First-principles data

HSEsol run on trigonal ordered Sn0.375Si0.125Ge0.5 (#156), substitutional Sb on the Si site, 1-in-4 replacement finished: theoretical gap between filled and empty levels = 0.000 eV
MACE-MPA-0 (machine-learned potential) run on cubic Ti1 W1 (#221) finished: energy of mixing from W and Ti in the Im-3m structure = 42.94 meV/atom
rev-vdW-DF2 run on rhombohedral Ge1 S4 Sb2 (#160), neutral native Sb interstitial, 28-site supercell, all Δμ = 0 relative to the elemental phases finished: defect formation energy = 2.1 eV
r2SCAN meta-GGA run on cubic Ag1 Y1 (#221), neutral Ag vacancy, supercell of 32 atoms finished: mean outward shift of the defect site's first shell of neighbours = -0.027 Å, largest shift of a host atom = 0.027 Å
vdW-DF run on rhombohedral Mn1 O1 (#166), substitutional Cl on the O site, 1-in-14 replacement (remark: doubtful: it includes the strain energy of another functional's geometry) finished: substitution energy = 3.6 eV
SevenNet-l3i5 (machine-learned potential) run on Cs2PbSnI6 (P4/mmm) finished: elastic constant C44 = 3.08 GPa, highest zone-centre vibration of the computed cell = 114.6 cm⁻¹
r2SCAN+rVV10 run on GeBi2Se4 (R3m), neutral Ge interstitial, 28-atom cell finished: largest shift of a host atom = 0.465 Å
PET-OMAD-S (machine-learned potential) run on rutile-type RuO2, substitutional Ir on the Ru site, 1-in-8 replacement finished: substitution energy = 0.7 eV
WC run on TmZn (Pm-3m), (110) surface, 4.9 Å film (remark: doubtful: it includes the strain energy of another functional's geometry) finished: surface energy = 1.1 J/m2
PET-OMat-S (machine-learned potential) run on monoclinic Co1 Ni1 Pt1 (#10), (001) slab, thickness t = 12.8 Å finished: surface energy = 1.4 J/m2
r2SCAN meta-GGA run on In3 Y1, (111)-cut slab, film thickness ~11 Å finished: work function = 4.0 eV
DFT (PBE) run on Zr, (10-11)-cut slab, film thickness ~10 Å finished: work function = 3.8 eV
DFT (PBEsol) run on orthorhombic ordered Hf0.25Zr0.75O2 (#38), substitutional N on the O site (site 1 of 6), dopant: N, 12.5% finished: net spin moment of the cell = 1 μB, largest spin moment on one atom = 0.230 μB
r2SCAN meta-GGA run on rhombohedral As2 In5 N1 P2 (#160), substitutional Se on the P site (site 2 of 2), dopant: Se, 25% finished: lattice constant a = 4.134 Å, lattice constant c = 51.31 Å, mean distance from the doped site to its 4 nearest neighbours = 2.726 Å, change in volume per atom = 2.649 %
DFT (PBEsol) run on ZnWO4 (P2/c), (001) surface, 4.9 Å film finished: mean distance to the nearest neighbour = 1.807 Å, distance between the film's outermost nuclei = 4.213 Å, shortest distance between two atoms = 1.785 Å
DFT (PBE) run on As1 In1, neutral antisite In on the As sublattice, supercell of 32 atoms finished: mean outward shift of the defect site's first shell of neighbours = 0.108 Å, largest shift of a host atom = 0.108 Å